* amorphous HfO₂ with 6.7 OH/nm², reaction OctPO3H2 → C8H18O3P* + H* (by O-H scission; OctPO3H2 = octylphosphonic acid), lateral cell area: 2.39 nm²: r2SCAN+rVV10 (remark: not checked against measurements; one patch of a glass that a learned potential made) reaction energy with the products still adsorbed, referenced to the separated reactants -2.91 eV
* amorphous Si₂N₂O with surface coverages of 1.7 nm⁻² for NH₂, 3.4 nm⁻² for OH and 3.4 nm⁻² for NH, reaction O-H* + MoCl5 → O-MoCl4* + HCl, 1.18 nm² supercell, gas pressure 10 Pa: transition-state theory on rev-vdW-DF2//r2SCAN+rVV10 (remark: this method missed its lab check on sticking probabilities; its edge-sharing tetrahedra may be unusually reactive; one patch of a glass that a learned potential made; the products lie above the transition state; the saddle may be that of another motion; the slab has a lower form) log kb (base 10, backward reaction, s⁻¹) at 250 °C 10.3, log10 of the reactive sticking probability at 250 °C 0.0